In3GaS4, 2D form, +1% biaxial strain in its plane / DFT-PBE (remark: doubtful) / conduction band minimum below the vacuum level: 4.52 eV
GeSb2Te4 (GST124), 2D form / HSE06@PBE (remark: doubtful) / conduction band minimum below the vacuum level: 3.96 eV
InGaSSe, 2D form, +4.8% uniaxial strain in its plane, at right angles to a shortest lattice vector / HSE06@PBE (remark: doubtful) / conduction band minimum below the vacuum level: 4.75 eV
TiPt2S2Se4, 2D form, +2% uniaxial strain along a shortest lattice vector / hybrid DFT (HSE06) (remark: doubtful) / conduction band minimum below the vacuum level: 4.72 eV
ZrPb3S8, 2D form / r²SCAN+rVV10 / conduction band minimum below the vacuum level: 6.70 eV
Hf2ZrS2Se4, 2D form / DFT (LDA) / conduction band minimum below the vacuum level: 5.38 eV
W3S5Te, 2D form, +0.75% biaxial strain in its plane / DFT-PBEsol (remark: doubtful) / conduction band minimum below the vacuum level: 3.46 eV
BiSb3Se2Te4, 2D form, +1% biaxial strain in its plane / DFT-PBE / conduction band minimum below the vacuum level: 4.62 eV
MgO, sheet / DFT-PBE / conduction band minimum below the vacuum level: 1.66 eV
Bi2Te3 (bismuth telluride), 2D form / DFT-PBEsol / conduction band minimum below the vacuum level: 4.43 eV
GeSb2S4, 2D form / revPBE (remark: doubtful) / conduction band minimum below the vacuum level: 6.02 eV
WSeTe, 2D form / HSE06@PBE (remark: doubtful) / conduction band minimum below the vacuum level: 3.51 eV
PbO (lead(II) oxide), 2D form, +0.5% biaxial strain in its plane / DFT (LDA) / conduction band minimum below the vacuum level: 2.35 eV
SnGeRhVTe6, 2D form, +4.8% biaxial strain in its plane / DFT-PBE (remark: doubtful) / conduction band minimum below the vacuum level: 4.87 eV
Sb2Se3 (antimony selenide), 2D form / DFT-PBEsol / conduction band minimum below the vacuum level: 4.45 eV
BiSbSe3, 2D form / rev-vdW-DF2 / conduction band minimum below the vacuum level: 5.10 eV